Simulation summary

Formula	Case	Method	Remark	Result
the reaction Al(iPr-amd)(CH3)* → Al(CH3)* + iPr-amd* on Co(0001)	iPr-amd: N,N'-diisopropylacetamidinate	r²SCAN+rVV10//rev-vdW-DF2	the same calculation in rev-vdW-DF2 missed its lab check	E_a from the adsorbed reactant 0.63 eV
reaction Al(dmap)I* → Al(dmap)* + I* on Al/Cu-terminated η2-CuAl(001) (axes b < c < a)	dmap: 1-dimethylamino-2-propoxide	rev-vdW-DF2	this method missed its lab check; the saddle has no imaginary mode on a rigid slab	E_a from the adsorbed reactant 0.25 eV
elementary step H2* → 2 H* on the Al-terminated (110) surface of Al3Ta bearing 10.0 preadsorbed C per nm²	1.4 nm² of surface per periodic cell	r²SCAN+rVV10//rev-vdW-DF2	the same calculation in rev-vdW-DF2 missed its lab check on clean surfaces' barriers; the surface itself rearranges; the layer rearranges into a lower form than its reference; counts from the reactant's rearranged layer; may include a further rebuilding of the surface; a lower path may have been missed	E_a from the adsorbed reactant 0.33 eV
CH3N(CH3)CH2CHN(CH3)CH3* → CH3N(CH3)CHCH2* + N(CH3)2* on Al-terminated NiAl(100)	-	RPBE//rev-vdW-DF2	-	E_a from the adsorbed reactant 0.72 eV
the reaction MoF5* → MoF4* + F* on Mo/Si-terminated tetragonal MoSi2(110)	-	RPBE//rev-vdW-DF2	it probably has a faster way to split	E_a from the adsorbed reactant 0.36 eV; transition-state energy relative to the gas-phase reactant -1.77 eV
reaction Mo(PhEt)2* → Mo(PhEt)* + PhEt* on Mo(110) precovered with 4.6 O per nm²	1.75 nm² cell, PhEt: ethylbenzene	rev-vdW-DF2	this method missed its lab check on clean surfaces' barriers; the path may rise further; only an estimate, as no saddle converged	E_a from the adsorbed reactant 0.93 eV
reaction Si2Cl6* → 2 SiCl3* on Ni-terminated δ-Ni2Si(100) (axes b < a < c) precovered with 3.8 CO per nm²	1.05 nm² of surface per periodic cell	rev-vdW-DF2	this method missed its lab check on clean surfaces' barriers; the layer rearranges into a higher form than its reference, and a lower one may exist; DFT didn't follow the whole path	E_a from the adsorbed reactant 1.22 eV; transition-state energy relative to the gas-phase reactant 0.57 eV
the reaction Sc(acac)3* → Sc(CH3C(O)CHC(CH2)O)(acac)2* + H* on Al/Sc-terminated Al3Sc(111) precovered with 4.9 CH3 per nm²	2.03 nm² cell, acac: acetylacetonate	rev-vdW-DF2	this method missed its lab check on clean surfaces' barriers	E_a from the adsorbed reactant 1.12 eV
reaction Rh(cod)(Cp)* → Rh(cyclo[CCHCHCHCH])(cod)* + H* on Rh(211)	cod: 1,5-cyclooctadiene	r²SCAN+rVV10//rev-vdW-DF2	the same calculation in rev-vdW-DF2 missed its lab check; an adsorbate's ring lies on the surface, and has nearly left its metal; the slab's lower magnetic state isn't used	E_a from the adsorbed reactant 0.38 eV
reaction Ru(C6H6)(chd)* → Ru(cyclo[CH2CHCHCHCHCH])(C6H6)* + H* on Al-terminated RuAl(100) precovered with 14.9 Al per nm²	1.61 nm² cell, chd: 1,3-cyclohexadiene	RPBE//rev-vdW-DF2	the barrier may be too high, as the path starts above the reactants' lowest state; the layer is metastable; the barrier may be too low, as DFT didn't follow the whole path; the reactant is unbound in this method, so this means little	E_a from the adsorbed reactant 0.81 eV
dissociation of surface-bound cyclo[CH(SiI3)CHCHCHCH] into cyclo[CH(SiI2)CHCHCHCH]* and I* on Mo5Si3(110) terminated by Si	-	RPBE//rev-vdW-DF2	an earlier saddle may be higher	E_a from the adsorbed reactant 0.54 eV; transition-state energy relative to the gas-phase reactant 0.31 eV
reaction Ti(CH3)2Cp2* → Ti(cyclo[CCHCHCHCH])(CH3)2(Cp)* + H* on Si/Ti-terminated Ti5Si3(0001)	-	r²SCAN+rVV10//rev-vdW-DF2	the same calculation in rev-vdW-DF2 missed its lab check; run without spin, with rev-vdW-DF2's change with spin added; the program warned about an electronic state; the barrier may be too low, as DFT didn't follow the whole path	E_a from the adsorbed reactant 0.54 eV; transition-state energy relative to the gas-phase reactant -1.38 eV